| crystal | symmetry | case | method | result |
|---|---|---|---|---|
| GdIrSn | P-62m | (0001) surface | DFT-r2SCAN | adsorption energy of intact CH$_4$ (r²SCAN) -0.11 eV |
| ThIrGe2 | Cmcm | (131) surface | DFT-r2SCAN | adsorption energy of intact CH$_4$ (r²SCAN) -0.25 eV |
| cubic YCuPb(100) surface | F$\bar{4}$3m | - | DFT-r2SCAN | adsorption energy of intact CH$_4$ (r²SCAN) -0.15 eV |
| DyNiZn | P-62m | (11-21) surface | DFT-r2SCAN | adsorption energy of intact CH$_4$ (r²SCAN) -0.22 eV |
| hexagonal LaCuGe(10$\bar{1}$1) surface | P$\bar{6}$m2 | - | DFT-r2SCAN | adsorption energy of intact CH$_4$ (r²SCAN) -0.18 eV |
| AcHfN2 | R-3m | (10-14) surface | DFT-r2SCAN | adsorption energy of intact CH$_4$ (r²SCAN) -0.14 eV; r²SCAN co-adsorption energy of adjacent CH$_4$ fragments -0.30 eV |
| LaCuSn | P63/mmc | (10-12) surface | DFT-r2SCAN | adsorption energy of intact CH$_4$ (r²SCAN) -0.23 eV |
| tetragonal Rh$_2$HfSn(112) surface | I4/mmm | - | DFT-r2SCAN | adsorption energy of intact CH$_4$ (r²SCAN) -0.21 eV; r²SCAN co-adsorption energy of adjacent CH$_4$ fragments -0.02 eV |